Simulation summary

* orthorhombic Ga3Ir2Y (Cmmm): r²SCAN mean atomic volume 17.1 A^3/atom
* Ho5In3 (Pbam), no spin: r²SCAN mean atomic volume 27.8 A^3/atom
* CsBi2F7 (Cmmm): r²SCAN mean atomic volume 18.2 A^3/atom
* rhombohedral OsLa2LiO6 (R-3): r²SCAN mean atomic volume 12.2 A^3/atom